We ran rev-vdW-DF2 on SiH3 on Ru(0001) + 3.1 Me-amd/nm² precoverage (1.59 nm² cell, Me-amd: N,N'-dimethylacetamidinate) and found that its shortest bond from adsorbate Si to surface Ru is 2.30 Å, its shortest bond from adsorbate H to surface Ru is 1.70 Å and its longest Si-H bond length within the adsorbate is 1.81 Å.